Simulation summary

formula & symmetry & functional & result \\
\hline
Ti₈AlC₄ & I4/m & r²SCAN & ħΩ_p 2.7 eV; square root of the mean-square Fermi velocity 0.25 ×10⁶ m/s; density of states at the Fermi level for both spins 0.59 per eV per atom; Eliashberg coupling constant λ 0.36; transport EPC parameter 0.38; phonon energy at 50% of the integrated transport EPC strength λtr 31 meV \\
Sr2BiAlTe5 & Cmc21 & r²SCAN+rVV10 and r²SCAN & maximum e33 over all directions 0.29 C m⁻²; magnitude of the hydrostatic piezoelectric coefficient dh 6.6 pC/N; maximum thickness-mode electromechanical coupling coefficient k_t² 0.4 %; maximum effective transverse piezoelectric coefficient e31,f 0.54 C m⁻² \\